Ta₂O₅ (amorphous, 4.7 surface OH per nm²), C atom (in C9H24N3Zr; bonded to 2 H, N and C; one of 3 alike) of the adsorbed product of the step O-H* + Zr(NEtMe)4 → O-Zr(NEtMe)3* + HNEtMe, adsorbed at a surface density of 0.79 × 10¹⁴ per cm²
functional: r2SCAN on r2SCAN+rVV10 geometries
remark: one small patch, and a learned potential made the glass; the surface is metastable, as it has a lower form; the product may have lower forms
Bader charge of C (ground state): 0.37 e
Bader charge of C (with the core hole, counting its charge): -0.76 e
adsorbate's gain of Bader electrons with the core hole (which overstates the charge transfer): 0.10
range of the initial-state C 1s shifts over the like atoms (highest less lowest): 0.15 eV

(111) surface of TiN with a full oxygen overlayer where the next nitrogen layer would lie and hydrogen on every third oxygen atom, C atom (in C2H5Zn; bonded to 3 H and C) of the adsorbed product of the step O-H* + ZnEt2 → O-ZnEt* + C2H6, adsorbed at a surface density of 1.08 × 10¹⁴ per cm²
functional: r2SCAN on r2SCAN+rVV10 geometries
remark: an idealized termination; the product may have lower forms; the hole is probably overscreened in this small cell
Bader charge of C (with the core hole, counting its charge): -1.11 e
adsorbate's gain of Bader electrons with the core hole (which overstates the charge transfer): 0.39